h-boron nitride (#194), B-Be pair (B_N–Be_B), at the measured lattice, charge 0, spin 1/2, about Cs symmetry, nucleus: B with 2 B at 1.59 Å, part of the defect and with the most spin | r2SCAN on HSE06 geometries (remark: in a test radical the isotropic part was over 25% off the all-electron value) | isotropic hyperfine parameter a for ¹¹B: 103 MHz | dipolar hyperfine coupling T of ¹¹B (A∥ = a_iso + 2T): 35.2 MHz
zircon-type hafnium orthosilicate, B-N pair (B_Si–N_O), charge +3, spin 1/2, about C1 symmetry, nucleus: B with 4 O at 1.41 to 1.62 Å, part of the defect, 2.82 Å from the atom with the most spin | DD-PBE0 on HSE06 geometries | isotropic hyperfine parameter a for ¹¹B: 0.47 MHz | dipolar hyperfine coupling T of ¹¹B (A∥ = a_iso + 2T): 0.96 MHz | ¹¹B quadrupolar coupling constant CQ: -2.02 MHz | net unpaired spin inside the atomic Voronoi polyhedron: 0.000 electrons
rock-salt magnesia, B-N pair (B_Mg–N_O), charge +1, spin 1/2, about Cs symmetry, nucleus: B with 2 O at 1.41 Å, 1 N at 1.44 Å and 3 Mg at 2.43 to 2.47 Å, part of the defect, 1.44 Å from the atom with the most spin | DD-PBE0 on HSE06 geometries (remark: this charge is never the stable one) | isotropic hyperfine parameter a for ¹¹B: -31.4 MHz | dipolar hyperfine coupling T of ¹¹B (A∥ = a_iso + 2T): 4.09 MHz | ¹¹B quadrupolar coupling constant CQ: 3.54 MHz | net unpaired spin inside the atomic Voronoi polyhedron: -0.010 electrons